- YCu$_{2}$Si$_{2}$ in I4/mmm: DFT-PBEsol lattice constant a 3.9312 Å, lattice constant c 9.870 Å
- Lu-doped rocksalt GaN with 16.7% of the cation sites substituted, fully relaxed, single Ga$_{40}$Lu$_{8}$N$_{48}$ SQS: DFT (LDA) (remark: not checked against measurements) lattice constant a 4.286 Å
- V in Im-3m: DFT (r2SCAN) lattice constant a 2.9824 Å; vs experimental value: a = 3.023 Å (bcc, 298 K, X-ray diffraction)
- wurtzite AlN with Sb on 4.17% of the cation sites, stress-free, one quasi-random Al46Sb2N48 cell: DFT (LDA) (remark: not checked against measurements) lattice constant a 3.103 Å, lattice constant c 5.014 Å
- AlN:Cr (41.7 cat%), layered hexagonal structure with the layers fixed flat, fully relaxed, single Al$_{28}$Cr$_{20}$N$_{48}$ SQS: DFT-PBEsol (remark: not checked against measurements; an electronic state is unsure) lattice constant a 3.345 Å, lattice constant c 4.094 Å
- wurtzite AlN with Gd on 16.7% of the cation sites, stress-free, one quasi-random Al40Gd8N48 cell: hybrid DFT (HSE06) (remark: not checked against measurements) lattice constant a 3.231 Å, lattice constant c 5.101 Å
- zinc blende Al0.67Sc0.33N with Lu on 4.17% of the cation sites, stress-free, one quasi-random Al30Sc16Lu2N48 cell: DFT (LDA) (remark: not checked against measurements) lattice constant a 4.524 Å
- wurtzite-structure AlN containing 16.7 at.% magnesium and 8.33 at.% tantalum relative to total cations, (0001) growth plane, +1% biaxial strain, disorder represented by a single quasi-random Al$_{36}$Mg$_{8}$Ta$_{4}$N$_{48}$ supercell: DFT (r2SCAN) (remark: not checked against measurements) lattice constant a 3.216 Å, lattice constant c 4.993 Å
- La-substituted wurtzite Ga$_{0.75}$Sc$_{0.25}$N (2.08% cation-site substitution), fully relaxed, single Ga$_{35}$Sc$_{12}$LaN$_{48}$ SQS: DFT-PBEsol (remark: not checked against measurements) lattice constant a 3.284 Å, lattice constant c 5.216 Å
- polar orthorhombic (Pca21) Hf0.5Zr0.5O2 with Si on 6.25% of the cation sites, (001) film at -2% biaxial strain, one quasi-random Hf15Zr15Si2O64 cell: DFT (r2SCAN) (remark: not checked against measurements) lattice constant a 5.213 Å, lattice constant b 4.934 Å, lattice constant c 5.116 Å
- 180° domain wall of (010) orientation in Hf$_{0.958}$Si$_{0.042}$O$_{2}$ in its polar orthorhombic Pca2_1 structure, tetragonal distortion pattern preserved across the wall, polar layers aligned, single random configuration of 216 sites: r2SCAN+rVV10 lattice constant a (of a single domain) 5.258 Å, lattice constant b (of a single domain) 4.995 Å, lattice constant c (of a single domain) 5.030 Å
- polar orthorhombic (Pca21) HfO$_{2}$ with Sc on 3.12% of the cation sites and Ta on 3.12% of the cation sites, fully relaxed, single Hf$_{30}$ScTaO$_{64}$ SQS: DFT (r2SCAN) (remark: not checked against measurements) lattice constant a 5.243 Å, lattice constant b 5.024 Å, lattice constant c 5.055 Å